DFT results

At the HSE06@PBE level, orthorhombic SnGe2SiO8 [Cmm2] shows a calculated smallest direct gap of 3.202 eV.

At the PBE level, trigonal As3GaN4 [P3m1] shows a calculated smallest direct gap of 0.596 eV.

According to HSE06, trigonal ScInGa2O6 [P-3m1] ((0001)-plane biaxial strain: +1%) has a calculated smallest direct gap of 3.912 eV.

According to PBE, rhombohedral CuAg7O4 [R-3m] ((10-10)-plane biaxial strain: +2%) (remark: doubtful: the gap is so narrow that the bands may be crossed or inverted) has a calculated smallest direct gap of 0.066 eV.

According to HSE06@PBE, Si5GeN8 [Pm] (-1.2% uniaxial strain along [010]) has a calculated smallest direct gap of 5.850 eV.

According to HSE06@PBE, trigonal InAlN2 [P3m1] (uniaxial strain ∥ [0001]: -1%) has a calculated smallest direct gap of 2.000 eV. Experimentally, Al0.5In0.5N (alloy, wurtzite, P63mc) has an optical gap of 2.56 eV (film, sputtered on sapphire, degenerate n-type 10^20-10^21 cm-3, Burstein-Moss shifted).

According to PBEsol, HfSnSi2O8 [I-4m2] (-1.5% biaxial strain in the (001) plane, other dimensions held) has a calculated smallest direct gap of 3.196 eV.

According to PBEsol, tetragonal Cs2LiInCl6 [P4/mmm] has a calculated smallest direct gap of 1.259 eV.